Task: estimate the ωB97X-D3(BJ) result for gaseous NF⁻ (doublet, anion of: nitrogen monofluoride).
Answer: distance between the nitrogen and fluorine atoms 1.477 Å

Task: estimate the ωB97X-D3(BJ) result for gaseous NF2Cl⁺ (doublet, cation of: chlorodifluoroamine).
Answer: centre-to-ligand N–F distance 1.296 Å, distance between the nitrogen and chlorine atoms 1.627 Å, Cl–N–F valence angle 119 degrees and θ(F–N–F) 111 degrees

Q: What does ωB97X-D3(BJ) give for gaseous NF3⁺ (doublet, cation of: nitrogen trifluoride)?
A: The centre-to-ligand N–F distance is 1.279 Å and the θ(F–N–F) is 114 degrees.

Task: estimate the ωB97X-D3(BJ) result for gaseous NF⁺ (doublet, cation of: nitrogen monofluoride).
Answer: distance between the nitrogen and fluorine atoms 1.178 Å